Task: estimate the r²SCAN result for Mg3BaO4 (Pm-3m).
Answer: electron effective mass 0.27 m_e

Task: estimate the PBEsol result for Sr3SnSe4 (Pm-3m).
Answer: electron effective mass 0.10 m_e

Q: What does PBEsol give for Sn2ZrC3 (Imm2)?
A: The electron effective mass is 0.33 m_e.

Task: estimate the LDA result for Ga2TeSe (R3m) (remark: doubtful: the gap is so narrow that the bands may be inverted).
Answer: electron effective mass 0.07 m_e

Q: What does PBEsol+D3 give for SnBe2GeP4 (I-4)?
A: The electron effective mass is 0.34 m_e.

Task: estimate the PBEsol result for NbScLaNaO6 (R3).
Answer: electron effective mass 2.17 m_e

Task: estimate the sX-LDA result for Al3InP3Sb (P3m1) (remark: doubtful).
Answer: electron effective mass 0.33 m_e

Task: estimate the HSE06 result for TiZr3Se8 (Cm).
Answer: electron effective mass 0.39 m_e

Q: What does r²SCAN give for BaSe2S (P-421m)?
A: The electron effective mass is 0.50 m_e.

Task: estimate the TASK result for BiLi2K (Pmmn).
Answer: electron effective mass 0.24 m_e

Q: What does TASK give for Pb4ZnSSe4 (Imm2)?
A: The electron effective mass is 0.26 m_e.

Task: estimate the MS-B86bl result for Cs4SSe (P4/mmm).
Answer: electron effective mass 0.38 m_e

Q: What does HSE12 give for KFrBrCl (P2/m)?
A: The electron effective mass is 0.38 m_e.

Q: What does PBEsol give for K4RbF5 (C2/m)?
A: The electron effective mass is 0.52 m_e.

Q: What does HLE17 give for AsCl2Br (P1) (remark: doubtful)?
A: The electron effective mass is 1.00 m_e.

Q: What does r²SCAN give for Pb5Mg2S5Se2 (R3m)?
A: The electron effective mass is 0.31 m_e.